Computed values

1. non-crystalline In–Ga–Zn oxide with [In]:[Ga]:[Zn] = 2:3:1, Ga atom (neighbours O at 1.83, 1.84 and 1.87 Å; nearest metal In at 2.95 Å; 1.89 Å from the defect) with the most spin in its sphere at an O vacancy holding one H (charge 0; as H on metal; the missing O was bonded to 1 In and 2 Ga; nearest metals Ga at 1.9 Å, In at 1.9 Å, Ga at 2.1 Å, Ga at 3.1 Å and Ga at 3.6 Å): LAK on r2SCAN geometries (remark: not checked against measurements; a learned potential made the glass; the isotropic part lacks core polarization; this form is never the stable one in HSE06) ⁶⁹Ga isotropic HFC constant 1872 MHz, ⁶⁹Ga principal hyperfine coupling (smallest in magnitude) 1804 MHz, ⁶⁹Ga hyperfine tensor eigenvalue of second-largest magnitude 1805 MHz, ⁶⁹Ga hyperfine coupling Azz (largest-magnitude principal value) 2006 MHz
2. SrAuCd (space group #62), r2SCAN structure, axes b < a < c: hybrid DFT (HSE06) average carrier speed at the Fermi level 7.10 ×10⁵ m/s
3. amorphous In-Ga-Zn oxide (In:Ga:Zn = 1:2:1), In atom (with a share of the trapped electrons; neighbours O at 2.10, 2.16 and 2.35 Å; nearest metal Zn at 2.76 Å; 2.58 Å from the defect) at interstitial H (charge -1; as a hydroxyl; nearest metals Ga at 2.4 Å, Zn at 2.5 Å, Zn at 2.5 Å, In at 2.6 Å and Ga at 2.8 Å): HSE06 ΔSCF on r2SCAN geometries (remark: not checked against measurements; a learned potential made the glass; metals trap two of the electrons, and in HSE06 such forms are almost never as stable as charge +1; without the cell's charged background, about 0.2 eV higher per unit of positive charge) ΔEB(In 3d) with respect to the pristine-film In average -0.34 eV
4. MoSi2 (space group #139), random vacancies on the Mo sublattice, 12.2 per 100 lattice sites, or 37% of the Mo sites: r2SCAN on PBEsol geometries (remark: many defects may have changed form on relaxing) rough proportion of the projected density of states (PDOS) at the Fermi energy due to molybdenum 60 %, rough proportion of the projected density of states (PDOS) at the Fermi energy due to silicon 40 %
5. bare W(110) versus methylated amorphous SiO2 (a model of SiOCH), with 2.8 Si-CH3 and 1.4 OH per nm², initial uptake of bis(ethylcyclopentadienyl)ruthenium after the inhibitor 3-hexyne (100 Pa; a layer with a one-molecule gap in each cell wherever it stays), precursor at 10 Pa: transition-state theory on rev-vdW-DF2//r2SCAN+rVV10 (no better than guessing on published processes) (remark: this method missed its lab check on sticking probabilities; first steps on ideal surfaces, not a film's selectivity; one patch of a glass that a learned potential made; the slab may have a lower form; this approach missed its lab check on selectivity; uptake on SiOCH may be too high; uptake on W(110) may be too low) log10 of the uptake rate ratio of W(110) to SiOCH at 250 °C 11.2, log10 of the uptake rate ratio of W(110) to SiOCH at 350 °C 8.7
6. a-Si3N4 with 4.3 NH2/nm² and 4.3 NH/nm², reaction N-H* + Mo(MeCp)(CO)2(NO) → N-Mo(CO)2(NO)* + MeCpH (Mo(MeCp)(CO)2(NO) = dicarbonyl(methylcyclopentadienyl)(nitrosyl)molybdenum) at a full inhibitor layer of acetic acid (bound by AcOH + NH2* → C2H3O2* + NH3; 4.3 per nm²), 1.16 nm² cell, gas at 10 Pa: transition-state theory on HSE06-D3(BJ)//r2SCAN+rVV10 (remark: not checked against measurements; its edge-sharing tetrahedra may be unusually reactive; one patch of a glass that a learned potential made; the slab has a lower form; with estimated vibrations) base-10 logarithm of the per-site net rate in s⁻¹ at 150 °C, assuming no competing reactions -26.7, base-10 logarithm of the per-site net rate in s⁻¹ at 250 °C, assuming no competing reactions -22.0, base-10 logarithm of the per-site net rate in s⁻¹ at 350 °C, assuming no competing reactions -18.9
7. N(CH3)2 adsorbed on Si/Ti-terminated Ti5Si3(0001), 1.44 nm² cell: rev-vdW-DF2 (remark: the surface itself rearranges) work function of the adsorbate-covered surface at 4.9 per nm² 3.32 eV, average net Bader charge on each adsorbate at 4.9 nm^-2 -0.54 e
8. RuSi (space group #221), Ru_Si-V_Si pair: RPBE (remark: the same calculation in r2SCAN missed its lab check on diffusion in compounds; uses lower magnetic states in which it wasn't relaxed) defect formation energy (effective), E_f^eff, for the on-stoichiometry crystal at 300 °C 4.72 eV
9. gaseous CoOBr2, name: dibromooxocobalt: B2GP-PLYP-D3(BJ)//ωB97X-D3(BJ) (remark: not checked against measurements) first vertical ionization energy 10.96 eV, adiabatic ionization potential with rearrangement of the cation 8.87 eV, vertical first electron affinity 4.65 eV
10. dissociative electron capture by gaseous TaHF2 to give TaF2 + H⁻: r2SCAN-D4//ωB97X-D3(BJ) (remark: not checked against measurements; a ground state's spin is unsure) thermodynamic threshold (T = 0 K) 2.45 eV
11. MoI* → Mo* + I* on Mo(110): optB88-vdW//rev-vdW-DF2 (remark: this method puts whole depositions too far uphill) ΔrE for separately adsorbed species -0.12 eV
12. tetragonal ZrO2 (P42/nmc) with cation sites 3.12% occupied by Ca and O sites 1.56% vacant for compensation and 1.56% vacant uncompensated, stress-free, one quasi-random Zr31CaO62 cell: r2SCAN+rVV10 (remark: this method missed its lab check) mean static relative permittivity at constant strain 46.3, smallest principal value of εr^S (static) 20.2, intermediate principal value of the clamped static dielectric tensor 56.9, largest principal low-frequency dielectric constant, clamped (fixed strain) 61.8
13. rock-salt MgO, carbon atom occupying a magnesium lattice site (CMg), charge +2, C relaxed off the site: hybrid DFT (HSE06) distance r(C–O) to the 3 nearest O atoms adjacent to C or to its site before relaxation 1.29 Å, C–O bond-stretching force constant k (3 closest O among the neighbours of C and of its original site) 34.6 eV/Å², length of the 4th to 6th shortest C···O contacts among O atoms neighboring C or its site before relaxation 2.84 Å, C–O bond-stretching force constant (4th to 6th closest O atoms among the neighbours of C and of its original site) -1.4 eV/Å²
14. gas-phase reaction SiPh(OMe)3 + NH3 → SiPh(NH2)(OMe)2 + MeOH: transition-state theory on ωB97M-V//PBE0-D3(BJ) (remark: not checked against measurements; the barrier from the reactants' complex may be much higher) log10 k_eff (s⁻¹) per molecule at 100 Pa co-reactant pressure and 200 °C -12.2, log10 k_eff (s⁻¹) per molecule at 100 Pa co-reactant pressure and 300 °C -9.8, log10 k_eff (s⁻¹) per molecule at 100 Pa co-reactant pressure and 400 °C -8.0
15. a single Ru adatom on Cu(111) with Pb in a quarter of its top layer: DFT-PBEsol (remark: not checked against measurements; the adatom is metastable, as it's lower once it enters or rearranges the surface; functionals disagree on its spin; the added element's arrangement is assumed) adatom migration barrier for hopping in the most favourable direction 0.881 eV, exchange-mechanism migration barrier of the adatom at the surface 1.182 eV
16. elementary step SiClF3* + * → SiClF2* + F* on TaSi2(10-12) with Si termination: harmonic transition-state theory on r2SCAN+rVV10//rev-vdW-DF2 (remark: the same calculation in rev-vdW-DF2 missed its lab check on barriers; the saddle is mainly another motion than the bond's breaking) 200 °C forward rate constant, log10(k/s⁻¹) 5.0, 300 °C forward rate constant, log10(k/s⁻¹) 6.2, 400 °C forward rate constant, log10(k/s⁻¹) 7.0, log10 of the backward rate constant in site⁻¹ s⁻¹ at 300 °C and unit coverages 4.3, base-10 logarithm of the reactive sticking coefficient at 300 °C -7.1
17. short-circuited ZrB2(0001)/HfO2(001)/ZrB2(0001) capacitor with a polar Pca2_1 film and B-terminated electrodes, 8 cation planes thick, AlB2-type ZrB2 strained to fit the film, abrupt single-domain model, polarization counted from cubic fluorite: r2SCAN+rVV10 (remark: not checked against measurements) minimum principal strain of the electrode matched to the film (tensile positive) -5.0 %, higher principal epitaxial strain of the electrode on the film (tensile positive) -4.8 %
18. atomic Cl adsorbed on Si0.5Ge0.5(100)-(2×1), with one Cl on each dimer atom, coverage 0.82 per nm²: rev-vdW-DF2//r2SCAN+rVV10 (remark: not checked against measurements; distant slab atoms move, so it may depend on the cell's size; one random arrangement of the alloy; a bond of the surface opens) adsorption energy, negative when adsorption is favourable -1.90 eV, adsorption energy relative to ½ Cl2 -0.49 eV
19. reaction in which H2O2 in water oxidizes the aluminum–antimony bond of the AlSb model cluster Al(OH)2(H2O)-SbH2, 3 further explicit waters, etchant at 1 mol/L, multistep oxidation: ωB97M-V/SMD//B3LYP-D4 (remark: this method missed its lab check; includes the metal's uptake of water; the metal may hold too few waters) relative Gibbs energy of the pre-reactive complex (25 °C, separated reactants as zero) -1.3 kJ mol⁻¹, G(TS1) − G(separated reactants) for Al–O formation at 25 °C 13.4 kJ mol⁻¹, Gibbs free energy of the first intermediate (bond intact, new non-water ligand on the metal) relative to the separated reactants at 25 °C 11.1 kJ mol⁻¹, Gibbs energy ΔG at 25 °C of transition state 2 (3 hydrogen transfers) referenced to infinitely separated reactants 34.1 kJ mol⁻¹, relative free energy of the bond-intact second intermediate bearing a new non-aqua ligand on the metal (25 °C, sum of isolated reactants set to zero) 0.6 kJ mol⁻¹, Gibbs energy of the third transition state relative to the separated reactants (Sb-O forms, Al-Sb breaks, O-O breaks and H transfer, 25 °C) 46.3 kJ/mol
20. wurtzite Al0.67Sc0.33N with Ga on 16.7% of the cation sites, (0001) film at +2% biaxial strain, one quasi-random Al24Sc16Ga8N48 cell, lowest unconstrained path found for polarization reversal in 48 formula units: HSE06 on r2SCAN+rVV10 geometries (remark: not checked against measurements) polarisation switching barrier 59.9 meV per formula unit
21. tantalum- and nitrogen-doped TiO2 of the α-PbO2 type (1 Ta in place of titanium and 1 N in place of oxygen in 16 formula units), lowest arrangement found, stress-free: DFT-PBEsol (remark: the same calculation in r2SCAN+rVV10 missed its lab check; these methods wrongly put other TiO2 phases below rutile; the α-PbO2-type cell's phonons weren't tested) E_rel (rutile reference) -22.0 meV per formula unit
22. amorphous Ga-Zn-O with Ga:Zn = 1:5, Zn atom (bonded to 3 O and 1 H; to 3 O without the defect; 1.95 Å from the defect) at interstitial H (charge -1; as H on metal; nearest metals Zn at 1.6 Å, Zn at 1.8 Å, Zn at 1.9 Å, Zn at 3.3 Å and Zn at 3.4 Å): LAK on r2SCAN geometries (remark: such values missed their lab check; a learned potential made the glass; usually not the lowest form at this charge) zinc-67 quadrupolar coupling C_Q 38.7 MHz
23. ionizing collision of an electron with a free SnF3Cl molecule producing SnF3 + Cl⁺ + 2e: B2GP-PLYP-D3(BJ)//ωB97X-D3(BJ) (remark: not checked against measurements) thermodynamic threshold (T = 0 K) 16.40 eV
24. an isolated pair of neutral Cl and La atoms, lowest electronic state found, head-on collision, by centre-of-mass energy: scalar-relativistic ωB97M-V (remark: not checked against measurements) classical turning point at 1000 eV 0.589 Å, classical turning point at 3000 eV 0.402 Å